First-principles data

He trapped at a vacancy of Al in Mo3Al in Pm-3n (He next to 12 Mo, including the vacancy's formation, He taken from He gas, removed Al referred to the pure element) was studied in r²SCAN+rVV10 on rescaled r²SCAN geometries (remark: not checked against measurements), where its dissolution energy neglecting zero-point vibrations equals 6.25 eV and its solution energy with zero-point vibrational energy (ZPVE) evaluated at the r2SCAN level equals 6.31 eV.
interstitial Mg in amorphous SrTiO3 (q = +2 e, Fermi level in mid-gap, arithmetic mean over the global-minimum sites of the cells) was studied in r²SCAN+rVV10 on r²SCAN geometries (remark: not checked against measurements; a learned potential made the glass), where its solution energy with bulk magnesium as the reference state equals -3.47 eV and its E_sol vs. isolated Mg atom equals -5.29 eV.
Within ωB97X-D3(BJ), gaseous Sb(OH)(OiPr)2 (name: hydroxodiisopropoxoantimony) is found to have a shortest Sb–O bond length (central atom to ligand) of 1.939 Å, a longest center-to-ligand Sb–O distance of 1.953 Å, a minimum bond angle θ(O–Sb–O) of 90 ° and a largest O–Sb–O bond angle of 101 °.
Within r²SCAN+rVV10, an Al atom (bonded to H and 2 C, and to 2 Ru of the surface) of intact adsorbed AlHMe2 on 1 ML H(fcc)/Ru(0001) (at a coverage of 0.99/nm²) (remark: a bond of the surface opens) is found to have an Al–H bond length of 1.81 Å, a shortest Al–C bond of 1.96 Å, a maximum Al–C bond length of 1.97 Å, a distance from Al to the nearest surface Ru atom of 2.70 Å, a d_max(Al–Ru) to the surface of 2.90 Å and a height h above the top non-H atom of the adsorbate-free slab of 2.5 Å.
An O atom (bonded to 4 Zn; 3.93 Å from the defect) at interstitial H (charge -1; as H on metal; nearest metals Zn at 1.6 Å, Zn at 1.7 Å, Ga at 2.7 Å, Zn at 3.0 Å and Ga at 3.5 Å) in amorphous GaZnO_x (Ga/Zn = 1/2) was studied in DFT-r2SCAN (remark: not checked against measurements; a learned potential made the glass; usually not the lowest form at this charge; includes a lasting rearrangement of the glass; without the cell's charged background, about 0.2 eV higher per unit of positive charge; with the core hole its sign may differ), where its O 1s XPS binding energy shift (initial-state approximation) referenced to the mean of all O sites in the defect-free film equals -0.43 eV and its O 1s binding energy shift without final-state effects, relative to the same atom in the absence of the defect equals 0.04 eV.
Within harmonic transition-state theory on optB88-vdW//rev-vdW-DF2, the reaction Ti(CH3CH(CH2)CH3)CpCl2* → Ti(CH3C(CH2)CH3)CpCl2* + H* on Al-terminated Al3Ti(110) (remark: the same calculation in rev-vdW-DF2 missed its lab check on barriers; an adsorbate's ring lies on the surface, and has nearly left its metal; the barrier may be too low, as DFT didn't follow the whole path) is found to have a log10 of the rate constant of the forward reaction in s⁻¹ at 200 °C of 6.4, a log10 of the rate constant of the forward reaction in s⁻¹ at 300 °C of 7.5 and a log10 of the rate constant of the forward reaction in s⁻¹ at 400 °C of 8.3.
Within B2GP-PLYP-D3(BJ)//ωB97X-D3(BJ), gaseous Mo(NCMe)2 (name: bis(acetonitrile)molybdenum) (remark: not checked against measurements) is found to have a vertical ionisation energy (VIE) of 7.46 eV, an adiabatic ionization energy (rearranged cation) of 5.31 eV and a vertical electron affinity (VEA) of 0.88 eV.
Within rev-vdW-DF2, Hf(CH3)2(NH3)Cp2 adsorbed on Hf/N-terminated HfN(100) (remark: this method missed its lab check; an adsorbate's ring lies on the surface, and has nearly left its metal) is found to have a formation energy taking Hf(s), CH4(g), NH3(g) and H2(g) as the reference states of 8.23 eV.
Cd replacing Si (Cd_Si) in 4H-silicon carbide (4H polytype, charge -1, spin 1/2, on the hexagonal site of Si, about C1 symmetry, nucleus: C with 4 Si at 1.87 to 1.89 Å, 6.41 Å from the atom with the most spin) was studied in r²SCAN on HSE06 geometries (remark: in a test radical the isotropic part was over 25% off the all-electron value), where its carbon-13 contact hyperfine coupling equals 11.4 MHz and its axial component b of the carbon-13 hyperfine tensor (A∥ = a + 2b) equals 6.07 MHz.
A surface N atom (bonded to H and Si, and to Ta of the adsorbate; accepting an H bond from N, donating an H bond to N; 0.1 Å above the adsorbate-free surface's top heavy atom) beside the adsorbed product of the step N-H* + Ta(NtBu)(NEt2)3 → N-Ta(NtBu)(NEt2)2* + HNEt2 on β-Si3N4(0001) with 6.0 NH2 and 6.0 NH per nm² (coverage 0.67 per nm²) was studied in r²SCAN on r²SCAN+rVV10 geometries (remark: the product may have lower forms), where its atoms-in-molecules (AIM) charge on N in the ground state equals -1.78 e and its final-state Bader charge of N, including the core-hole charge equals -1.47 e.
Within rev-vdW-DF2 on r²SCAN+rVV10 geometries, one Cl atom on free-standing monolayer 1H-WS2 with two S vacancies, one in each face and as close as they can be (remark: r2SCAN+rVV10 missed the one such barrier measured; bonds of the sheet break open; partly strain, at r2SCAN+rVV10's lattice constant) is found to have an energy of the penetration transition state with respect to the isolated atom of 0.68 eV, an energy relative to ½ Cl2 at the transition state for passing through of 2.10 eV and a penetration TS energy referenced to an adatom on the defect-free sheet of 1.65 eV.
A surface Hf atom (bonded to 2 F and 3 O, and to 2 F of the adsorbate; 0.8 Å below the adsorbate-free surface's top heavy atom) beside reacted F2 (split into 2 × F (on Hf)) on fluorinated monoclinic HfO2(001) surface with 7.6 bridging F atoms per nm² (at a coverage of 0.95/nm²) was studied in PBEsol ΔSCF on r²SCAN+rVV10 geometries (remark: its lab check passed, but had no case like this; one of several forms of this termination; the surface is metastable, as it has a lower form; its calibration, in a metal, may not carry over; other products may be lower; less sure for a transition metal in a compound), where its Hf 4f7/2 binding energy (referenced to the vacuum level of the adsorbate-free surface, calibrated to one measured line) equals 22.88 eV.
An O atom (bonded to 1 Ga and 3 Zn; 3.57 Å from the defect) at an O vacancy holding two H (charge +2; as one H on metal and a hydroxyl; the missing O was bonded to 1 Ga and 3 Zn; nearest metals Ga at 1.6 Å, Zn at 2.1 Å, Zn at 2.1 Å, Zn at 2.6 Å and In at 3.4 Å) in a-InGaZnO (In:Ga:Zn = 1:3:6) was studied in HSE06 on r²SCAN geometries (remark: such values missed their lab check; a learned potential made the glass), where its C_Q(¹⁷O) equals -2.18 MHz.
Within r²SCAN+rVV10, Pt_S in free-standing monolayer 1T-SnS2 (remark: one charge is never the lowest in HSE06 (negative U); such values missed their lab check) is found to have a double donor level (+2/+1) above E_v of 0.54 eV, a double donor level (+2/+1) below E_c of 1.41 eV, a defect level ε(+2/+1) with respect to the vacuum level of -6.57 eV, a donor level (+1/0) above E_v of 0.00 eV, a donor ionization energy (+1/0) of 1.95 eV and a defect level ε(+1/0) with respect to the vacuum level of -7.11 eV.
Ni on Al's site in wurtzite AlN in P63mc (charge 0, spin 3/2, about C3v symmetry, nucleus: Ni with 4 N at 1.93 to 1.95 Å, part of the defect and with the most spin) was studied in DD-PBE0 on HSE06 geometries, where its spin density integrated over the atom's Voronoi cell equals 1.967 electrons.
Within LAK on r²SCAN geometries, an O atom (bonded to 2 Ga and 1 Zn; 2.55 Å from the defect) at interstitial H (charge -1; as H on metal; nearest metals Zn at 1.7 Å, In at 1.8 Å, Ga at 2.8 Å, Ga at 2.9 Å and Ga at 3.4 Å) in amorphous In-Ga-Zn oxide (In:Ga:Zn = 1:4:1) (remark: such values missed their lab check; a learned potential made the glass; usually not the lowest form at this charge) is found to have a C_Q(¹⁷O) of 3.94 MHz.